- TaNi₄Ga (C2/m, monoclinic): HSE06 theoretical energy gap 0.00 eV
- Sc5Ru4Rh (P4/mmm), (110) surface, 6.7 Å film: HSE06 theoretical energy gap 0.00 eV
- BaPdZnAl(11-20) surface (R3m, rhombohedral), thickness t = 4.4 Å: GGA-PBEsol theoretical energy gap 0.00 eV
- FePt₄(110) surface (I4/m, tetragonal), thickness t = 4.3 Å: HSE06 theoretical energy gap 0.00 eV
- Ca₂MgSbBi (Cmc2₁, orthorhombic): TASK theoretical energy gap 1.32 eV
- LaNb₂Al₄(100) surface (I4/mmm, tetragonal), thickness t = 7.0 Å: SG4 theoretical energy gap 0.00 eV
- NiAgBi₂ (P-3m1, trigonal): HSE06 theoretical energy gap 0.00 eV
- InCrO₃(100) surface (Pnma, orthorhombic), thickness t = 8.0 Å: HISS (remark: not the ground state) theoretical energy gap 3.07 eV
- Ir₅Rh(110) surface (Amm2, orthorhombic), thickness t = 4.6 Å: HSE06 theoretical energy gap 0.00 eV
- Ti₃Sn (Pm-3m, cubic): SG4 theoretical energy gap 0.00 eV
- RaTe (Fm-3m): GGA-PBEsol theoretical energy gap 1.70 eV
- zinc oxide: HSE06 theoretical energy gap 2.51 eV; vs experiment: band gap 3.37 eV (wurtzite, bulk)
- sodium hydrosulfide(11-20) surface (R3m, rhombohedral), thickness t = 19.9 Å: MVS theoretical energy gap 4.38 eV
- Sr₂NiO₃Cl(100) surface (P4/nmm, tetragonal), thickness t = 9.5 Å: GGA-PBEsol theoretical energy gap 0.00 eV
- CaAuAgIn (F-43m), (110) surface, 4.9 Å film: HSE06 theoretical energy gap 0.00 eV
- ordered Hg₀.₅Zn₀.₅Se(100) surface (Pna2₁, orthorhombic), thickness t = 14.3 Å: HSE06 theoretical energy gap 1.52 eV